DFT results

monoclinic lanthanum pyrosilicate (La2Si2O7) in C2/m, #12, He_i by r2SCAN meta-GGA -> binding energy of one added He atom -0.18 eV, volume that one added He atom takes up -9.3 Å³, change of the cell's net moment with one He atom added 0.00 μB
orthorhombic CdO6Pt3 in Cmmm, #65 by DD-RSH-CAM with spin-orbit coupling -> calculated excess of the least direct gap over the band gap by DD-RSH-CAM 0.05 eV
trigonal Al3Se6Y in P-31c, #163 by an estimate of Ce³⁺'s light (r2SCAN+U ΔSCF and a learned potential's force constants) -> estimated Stokes shift of Ce³⁺ 0.11 eV, estimated width of each of Ce³⁺'s two emission bands at 300 K 130 meV
triclinic Ba4Mn4O28P7Si in P1, #1 by r2SCAN+U (remark: the magnetic order is undecided) -> net moment 0.2 μB per atom
tetragonal Cu2NaO4 in I4_1/a, #88 by r2SCAN+U+rVV10 -> volume 11 Å³ per atom
tetragonal GeHf3 in I-4, #82, He_i by r2SCAN meta-GGA (remark: in a cell of 16 atoms) -> binding energy of one added He atom -1.97 eV, volume that one added He atom takes up 4.4 Å³
orthorhombic Ge3O8Zn2(010) slab in Pmn2_1, #31 by r2SCAN meta-GGA -> ionization potential 7.2 eV
tetragonal ordered Mg0.5Cd0.5Te in P-4m2, #115, Sb_Te by r2SCAN+rVV10, against HSE06's band edges -> defect's deepest level, from the nearer band edge 0.91 eV, defect's acceptor level, above the valence-band top 0.91 eV, defect's classical barrier to capture 0.67 eV, peak energy of the acceptor's emission 1.05 eV
monoclinic INbTe in C2/m, #12 by r2SCAN+D4 -> volume 30 Å³ per atom
ZnAlSbTe in Cc by DD-r2SCANH with spin-orbit coupling -> calculated band gap 2.1 eV
monoclinic aluminum orthotantalate (AlTaO4) in C2/m, #12 by HSE06 hybrid DFT -> calculated least direct gap 6.11 eV, calculated band gap with spin-orbit coupling 5.78 eV
cubic F4Li2Zn in Fd-3m, #227 by DFT (PBEsol) -> energy of formation -2.7 eV per atom
Be3BPON4 in P21 by r2SCAN+rVV10 -> volume 7 Å³ per atom
tetragonal BeTe4Zn3 in I-42m, #121 by HSE06 hybrid DFT -> calculated least direct gap 2.82 eV
tetragonal Pt5SiZr in P4/mmm, #123 by r2SCAN meta-GGA -> energy of formation -1.0 eV per atom
cubic Al8Co16Mn7Y in Fm-3m, #225 by r2SCAN meta-GGA -> shear modulus 101 GPa, Young's modulus 252 GPa